First-principles data

half-Heusler GdPtSb / r²SCAN / bulk modulus 105 GPa